Ni3Al2F15 (Cm) by r2SCAN+U (remark: the magnetic order is undecided) => net magnetic moment μ 0.05 μB/atom